Computed values

Mg2Y2MnS6 [C2/m, #12] | r²SCAN | mean bond length between the Y site and its 6 nearest neighbours: 2.720 Å
ordered Y2S0.5Te2.5 [C2/m, #12] | GGA-PBEsol | mean bond length between the Y site and its 6 nearest neighbours: 2.977 Å
Y2SnGeO7 [Cm, #8] | HSE | mean bond length between the Y site and its 6 nearest neighbours: 2.281 Å
Bi2YS4Cl [C2/m, #12] | r²SCAN | mean bond length between the Y site and its 6 nearest neighbours: 2.729 Å
YAlN2 [C2/m, #12] | r²SCAN | mean bond length between the Y site and its 6 nearest neighbours: 2.353 Å
Y2SSe2 [C2/m, #12] | r²SCAN | mean bond length between the Y site and its 6 nearest neighbours: 2.828 Å